r2SCAN on r2SCAN+rVV10 geometries gives a C atom (in C4H11OSi; bonded to 2 H, O and C) of the adsorbed product of the step O-H* + SiMe3(OEt) → O-SiMe2(OEt)* + CH4 on SiO<sub>2</sub> (amorphous, 4.1 surface OH per nm²) (surface coverage 0.69 nm⁻²) (remark: one small patch, and a learned potential made the glass; the surface is metastable, as it has a lower form; the product may have lower forms) a Bader charge of C (ground state) of 0.47 e, a Bader charge of C (with the core hole, counting its charge) of -0.60 e and an adsorbate's gain of Bader electrons with the core hole (which overstates the charge transfer) of 0.07.

PBEsol on r2SCAN geometries gives the APB on (110) in boron nitride in F-43m, No. 216 (after lateral rigid-body translation from the ideal structure, 2% in-plane biaxial tensile strain) (remark: not checked against measurements) a fault energy of 5493 mJ/m².

ωB97M-V//r2SCAN+rVV10 predicts that TiCl4 adsorbed on fluorinated α-Al2O3(0001), with 15.3 bridging F per nm² (coverage 0.73 per nm², intact) (remark: not checked against measurements) has an adsorption energy (negative if bound) of -0.37 eV.

LAK on r2SCAN geometries gives an In atom (neighbours O at 2.08, 2.10, 2.12 and 2.12 Å; H at 1.82 Å; nearest metal In at 3.08 Å; 1.82 Å from the defect) at interstitial H (charge -1; as H on metal; nearest metals In at 1.8 Å, In at 1.9 Å, Zn at 2.2 Å, Zn at 2.9 Å and Zn at 3.2 Å) in In-Ga-Zn oxide (amorphous, 1:1:2 metal atomic ratio) (remark: such values missed their lab check, which had only other elements; a learned potential made the glass; usually not the lowest form at this charge; includes a lasting rearrangement of the glass; the sign means little, as η is near 1) a quadrupole coupling C_Q of ¹¹⁵In of 127 MHz and a field-gradient asymmetry η of 0.90.